Computed values

Crystal; Case; Method; Remark; XPS chemical shift of Zn 2p3/2 from the substrate component [eV]
hydroxylated wurtzite ZnO(0001), with 5.6 bridging OH per nm²; "Zn atom (in HOZn; bonded to O, and to 2 O of the surface) of the adsorbed product of the step O-ZnEt* + OH → O-Zn(OH)* + Et (earlier: ZnEt2 binds at O-H and loses Et as C2H6), coverage 0.92 per nm²"; PBEsol ΔSCF on r2SCAN+rVV10 geometries; "its lab check passed, but had no case like this; the slab has an unscreened polarization field; the slab's own field lowers the top's lines by roughly 0.2 eV against the substrate's; the product may have lower forms"; 0.85